{"formula": "NbTe2", "case": "sheet, +1.2% biaxial strain in its plane", "xc": "PET-MAD-S 1.6 (machine-learned potential)", "energy relative to the unstrained structure [meV per atom]": 2.284, "mean in-plane 2D stress (positive = tensile) [N/m]": 0.770}
{"formula": "Ru2Co2Cu3Al7", "sg": "P4mm, tetragonal", "case": "ε_biax = +2.4% in the (001) plane, all other strains zero", "xc": "DFT (PBE)", "remark": "doubtful", "energy relative to the unstrained structure [meV per atom]": 14.41}